Calculated properties

Calculations on an O atom (bonded to 1 In, 1 Ga and 2 Zn; 3.25 Å from the defect) at interstitial H (charge +1; as a hydroxyl; nearest metals In at 2.6 Å, Zn at 2.7 Å, In at 2.7 Å, Ga at 2.7 Å and In at 2.8 Å) in a-InGaZnO (In:Ga:Zn = 3:1:1) with r2SCAN meta-GGA (remark: such values missed their lab check; a learned potential made the glass) yield a ¹⁷O C_Q of -3.54 MHz and a quadrupole asymmetry parameter η of 0.20.
Calculations on the gas-phase reaction Ru(C2H5)Cp(CO)2 + Si(OH)(NH2)3 → Ru(OSi(NH2)3)(C2H5)(CO)2 + CpH (second reactant: a molecular model of a silanol on nitride; surface modeled: silicon nitride) with PW6B95-D3(BJ)//ωB97X-D3(BJ) (remark: not checked against measurements; the new group bends back onto the metal, which a surface may not allow) yield a ΔH<sub>rxn</sub> at 298 K of 95.0 kJ mol⁻¹.
With B2GP-PLYP-D3(BJ)//ωB97X-D3(BJ), we obtain for the gas-phase dissociation Si(nBu)Cl3 → Si(nBu)Cl2 + Cl (remark: not checked against measurements) a BDE(0 K) of 4.74 eV.
With r2SCAN+rVV10, we obtain for the reaction OctPO3H2 → C8H18O3P* + H* (by O-H scission; OctPO3H2 = octylphosphonic acid) on bare Cu(111) (1.48 nm² cell) (remark: crowded by its periodic images) a d<sub>TS</sub>(O–H) of the bond cleaved in the reaction of 1.39 Å, a lower bound on the imaginary frequency of the transition state of 1187 1/cm and a zero-point vibrational energy (ZPVE) correction to the transition-state energy vs separated reactants of -0.25 eV.
With rev-vdW-DF2, we obtain for N_Se in freestanding 1L WSe<sub>2</sub> (2H phase, biaxial strain ε = +4%) a favored charge state with the Fermi energy at the gap centre of 0.00 e.
Calculations on an O atom (bonded to 1 In and 2 Ga; to 1 In, 2 Ga and 1 Zn without the defect; 3.16 Å from the defect) at interstitial H (charge -1; as a hydroxyl; nearest metals Zn at 2.5 Å, Ga at 2.5 Å, In at 2.7 Å, In at 2.8 Å and Ga at 3.0 Å) in a-InGaZnO (In:Ga:Zn = 3:2:1) with r2SCAN meta-GGA (remark: such values missed their lab check; a learned potential made the glass; metals trap two of the electrons, and in HSE06 such forms are almost never as stable as charge +1) yield a ¹⁷O C_Q of 5.17 MHz and a quadrupole asymmetry parameter η of 0.30.
With PBEsol on rescaled r2SCAN geometries, we obtain for a freestanding 1.07-nm-thick (0001)-oriented thin film of hexagonal ruthenium (Ru) (P6<sub>3</sub>/mmc) (5-monolayer film, J ∥ [11-20], 300 K) (remark: not checked against measurements) a ballistic conductance normalised to width of 24.7 G₀/nm, a ballistic conductance per unit cross-sectional area of 1.81 ×10¹⁵ S/m², a ratio of ballistic conductance per cross-sectional area to that of the bulk of 1.23 and an electrical conductivity normalized to the bulk value for the same constant relaxation time of 1.03.
Calculations on the reaction 1/2 H2(g) → H(surface) on H-covered Ge(100) at 3.1 H atoms/nm², starting from the clean p(2×2) buckled-dimer surface (in-plane supercell area: 1.28 nm2) with rev-vdW-DF2//r2SCAN+rVV10 (remark: r2SCAN+rVV10 missed its lab check on metals) yield a mean energy change of the reaction on going from zero to this coverage of -0.41 eV and an average ΔE of reaction over the coverage range from 1.6 per nm² to the present coverage of -0.42 eV.
With PBE0-D3(BJ), we obtain for the gas-phase reaction ScCp2(NiPr2) → ScCp2 + NiPr2 a length of the Sc-N bond to the dissociating ligand before dissociation of 2.035 Å, a summed Wiberg-Mayer bond order to the departing ligand of 0.80, a relaxed bond stiffness (inverse compliance) of the bond being cleaved of 205 N/m, a q<sub>Bader</sub>(leaving ligand) in the reactant of -0.65 e and an electronic dissociation energy to frozen fragments of 339 kJ mol⁻¹.
With r2SCAN on r2SCAN+rVV10 geometries, we obtain for an N atom (bonded to N, and to Si and Ti of the surface) of intact adsorbed N2O on bare (001) surface of C54-TiSi<sub>2</sub> (surface concentration Γ = 0.64 nm⁻²) (remark: the thin slab distorts; the surface is metastable, as it has a lower form; at best metastable, as a reacted form is lower) a ground-state q<sub>Bader</sub>(N) of -1.20 e, a Q<sub>Bader</sub> of N (final state, incl. core-hole charge) of -1.06 e and an adsorbate Bader electron gain in the core-hole state (overstates charge transfer) of 0.68.
With one-shot HSE06 on r2SCAN+rVV10 orbitals and geometries, we obtain for a free-standing (001) film of 6 cation layers cut from β (C2/m) Ga2O3 (indexed on a 12.2 × 3.0 × 5.8 Å cell, 2×1 cell, with 2 HCl taken up on each face per 37 Å² cell) (remark: not checked against measurements; sensitive to the arrangement of H; the k-mesh can miss a band edge) an average ionization potential of the two surfaces of 7.38 eV, an E<sub>ea</sub> averaged over the two sides of 4.54 eV and a calculated band-gap energy (counting any surface states) of 2.85 eV.
With PBE0-D3(BJ)/SMD//B3LYP-D4, we obtain for the aqueous cleavage of the Si-O bond of SiF-O at a corner of the cage Si4O6, whose other corners bear H (a cluster model of SiO2) by water (associative mechanism, in pure water, 3 extra water molecules treated explicitly) (remark: this method missed its lab check; in ωB97M-V/SMD it lies below a neighboring minimum, so is no barrier from that side) a Gibbs energy ΔG at 25 °C of transition state 3 (silicon–oxygen bond cleavage accompanied by hydrogen transfer) referenced to infinitely separated reactants of 13.1 kJ mol⁻¹.
Calculations on bis(acetylacetonato)dicarbonylruthenium adsorbed on a full inhibitor layer of acetic acid (bound by AcOH + OH* → C2H3O2* + H2O; 3.4 per nm²), less one molecule per cell, on amorphous SiO2 with 4.1 OH per nm² (1.45 nm² cell, gas at 10 Pa) with transition-state theory on optB88-vdW//r2SCAN+rVV10 (remark: not checked against measurements; one patch of a glass that a learned potential made; the slab has a lower form; with estimated vibrations) yield a log₁₀ of the equilibrium fractional surface coverage of the undissociated molecule at 250 °C, reactions excluded of -3.4.
Calculations on SrGa2 (P6/mmm) (r2SCAN structure) with r2SCAN+SOC yield a mean Fermi velocity v<sub>F</sub> of 6.53 ×10⁵ m/s.
Calculations on the removal of one surface atom as AlH3(g) on H-covered NiAl(110) at a coverage of 13.0 H atoms/nm², starting from the clean surface (in-plane supercell area: 0.92 nm2) with r2SCAN+rVV10 (remark: not checked against measurements; an upper bound) yield an energy required for removal at the least strongly held site found, any ligands being taken from the surface of 3.64 eV.
With rev-vdW-DF2//r2SCAN+rVV10, we obtain for the reaction N-H* + MoOF4 → N-MoOF3* + HF on non-crystalline Si<sub>3</sub>N<sub>4</sub> with 4.3 surface NH<sub>2</sub> and 4.3 surface NH per square nanometer (1.16 nm² periodic slab model) (remark: r2SCAN+rVV10 missed its lab check on barriers; its edge-sharing tetrahedra may be unusually reactive; one patch of a glass that a learned potential made; the slab has a lower form) a transition-state energy relative to the separated reactants of -0.59 eV.
With RPBE + harmonic transition-state theory on rescaled r2SCAN geometries and vibrations, we obtain for F diffusing interstitially in cubic titanium nitride (TiN) (Fm-3m) (at 1 bar F<sub>2</sub>, assuming a dilute solution and no compound formation) (remark: not checked against measurements) a common logarithm of the permeability coefficient in atoms per metre per second at 100 °C of -32.6, a common logarithm of the permeability coefficient in atoms per metre per second at 400 °C of -9.9 and a common logarithm of the permeability coefficient in atoms per metre per second at 800 °C of 0.6.
With r2SCAN meta-GGA, we obtain for L12 Pt<sub>3</sub>Ti (r2SCAN-optimized geometry) a ballistic conductance per unit area across the (001) plane of 0.195 ×10¹⁵ S/m², a ballistic conductance per unit area across the (110) plane of 0.210 ×10¹⁵ S/m² and a ballistic conductance per unit area across the (111) plane of 0.213 ×10¹⁵ S/m².
With r2SCAN+rVV10, we obtain for a Ru atom (in C8H10O2Ru; bonded to 6 C, and to Pt of the surface) of the adsorbed product of the step Ru(dmbd)(CO)3 → Ru(dmbd)(CO)2* + CO* (dmbd = 2,3-dimethylbutadiene) on clean Pt(111) (surface concentration Γ = 0.94 nm⁻²) (remark: the program warned about the relaxation's electronic state; the product may have lower forms) a shortest Ru-C bond distance of 2.00 Å, a maximum Ru–C bond length of 2.26 Å, an adsorbate–substrate bond distance d(Ru–Pt) of 2.59 Å and a height above the topmost non-hydrogen atom of the adsorbate-free surface of 2.2 Å.
With r2SCAN+rVV10, we obtain for a C atom (bonded to 2 H and C, and to O of the surface) of intact adsorbed C2H4 on bare a-InGaZnO<sub>4</sub> (surface concentration Γ = 0.86 nm⁻²) (remark: one small patch, and a learned potential made the glass; a bond of the surface opens) a carbon–hydrogen bond length of 1.10 Å, a bond length d(C-C) of 1.53 Å, an adsorbate–substrate bond distance d(C–O) of 1.41 Å and a height above the topmost non-hydrogen atom of the adsorbate-free surface of 0.9 Å.
Calculations on the gas-phase reaction ZnMe(NEt2) → ZnMe(NHEt) + C2H4 with r2SCAN-D4//PBE0-D3(BJ) (remark: not checked against measurements) yield an enthalpy of reaction at 298 K of 89.5 kJ mol⁻¹.
Calculations on one Ni atom on free-standing monolayer 1H-MoS2 with two S vacancies, one in each face and as close as they can be, at 4% biaxial tension (where it lands) with r2SCAN+rVV10 yield a Bader charge of Ni of -0.06 e, a Hirshfeld magnetic moment of Ni of 0.00 μB, a total spin moment of the cell of 0 μB and a closest Ni–Mo distance of 2.48 Å.
Calculations on an unsupported (211) nanosheet comprising 5 cationic layers of antipolar Pbca-HfO<sub>2</sub> (indexed with a = 10.0 Å, b = 5.2 Å, c = 5.0 Å, clean slab biaxially strained by -1.5%) with r2SCAN+rVV10 (remark: not checked against measurements) yield an average cation Bader charge in cation layer 1 from the surface (averaged over both surfaces) of 2.63 e, an average cation Bader charge in cation layer 2 from the surface (averaged over both surfaces) of 2.66 e and an average cation Bader charge in cation layer 3 from the surface (averaged over both surfaces) of 2.66 e.
Calculations on the reaction MoO2Cl2 → MoOCl2* + O* at a full inhibitor layer of 3-hexyne (bound by hexyne → C6H9* + ½ H2; 3.4 per nm²) on clean W(110) (1.48 nm² periodic slab model) with r2SCAN+rVV10 (remark: not checked against measurements) yield a reaction energy with the products still adsorbed, referenced to the separated reactants of -3.28 eV.
Calculations on the gas-phase dissociative ionization e⁻ + GaMe2(SiCl3) → GaMe(SiCl3) + CH3⁺ + 2 e⁻ with B2GP-PLYP-D3(BJ)//ωB97X-D3(BJ) (remark: not checked against measurements) yield a 0 K thermochemical limit for the reaction of 12.89 eV.
Calculations on the gas-phase dissociative ionization e⁻ + nOctSH → CH3CH2CH2CH2CH2CH2CH2CH2⁺ (rearranged) + SH + 2 e⁻ (parent molecule: 1-octanethiol) with ωB97M-V//ωB97X-D3(BJ) (remark: not checked against measurements) yield a 0 K thermochemical limit for the reaction of 9.89 eV.
Calculations on the gas-phase dissociation TeMe(NHMe) → TeMe + NHMe with B2GP-PLYP-D3(BJ)//ωB97X-D3(BJ) (remark: not checked against measurements) yield a BDE(0 K) of 1.92 eV.
Calculations on substitutional N on the O site in amorphous In-Zn-O (In:Zn = 2:1) (n-type limit (E<sub>F</sub> at the CBM), ½N<sub>2</sub> and ½O<sub>2</sub> reservoirs, O site with pre-defect bonds In–O 2.09, 2.22, 2.25 Å and Zn–O 2.47 Å) with HSE06 hybrid DFT (remark: a learned potential made the glass; not checked against measurements, and a related check on crystals missed; one site in one model) yield a ΔE<sub>f</sub> (charge +1) of 3.64 eV.
With RPBE//rev-vdW-DF2, we obtain for decomposition of adsorbed RhCl(PF<sub>3</sub>) to adsorbed RhCl and adsorbed PF<sub>3</sub> on the Rh(211) surface an activation energy from the adsorbed reactant of 0.46 eV.
Calculations on Cu on Zr's site in monoclinic ZrO2 (P21/c) with HSE06 hybrid DFT (remark: the carriers may be the host's own; a charge may not be stable; a further charge may be stable; this method missed its lab check) yield a most positive thermodynamically stable charge state of 3 e.
Calculations on a freestanding [100]-oriented nanowire, 0.57 nm in diameter, of cubic gold (Au) (Fm-3m) (6 atoms per unit cell, T = 300 K, transport along the wire axis) with PBEsol on rescaled r2SCAN geometries (remark: not checked against measurements; partly reconstructed from the ideal cut) yield a ballistic conductance of 3.01 G₀, a ballistic conductance per unit cross-sectional area of 0.932 ×10¹⁵ S/m², a ratio of ballistic conductance per cross-sectional area to that of the bulk of 1.06 and an electrical conductivity normalized to the bulk value for the same constant relaxation time of 1.07.
With HSE06 hybrid DFT, we obtain for aluminum–silicon co-doped tetragonal Hf<sub>0.5</sub>Zr<sub>0.5</sub>O<sub>2</sub> (P42/nmc), on 6.25% and 3.12% of cation sites respectively, with 1.56% of O sites vacant as compensation (relaxed lattice parameters and positions (zero stress), one Zr<sub>15</sub>Hf<sub>14</sub>Al<sub>2</sub>SiO<sub>63</sub> SQS, no configurational averaging) (remark: not checked against measurements; the tetragonal cell is distorted, and is tetragonal only on average) a calculated band-gap energy (counting any defect levels) of 5.67 eV.